When the reaction HCl(g) → Cl* + H* (dissociative adsorption) at two atoms of one trimer (bare As and bare As) on clean InAs(111)B-(2×2) surface (1.92 nm² cell) is calculated with r2SCAN+rVV10, the Cl-As distance in the product between the atoms that were meant to bond is 2.79 Å and the new H-As bond length in the product is 1.50 Å.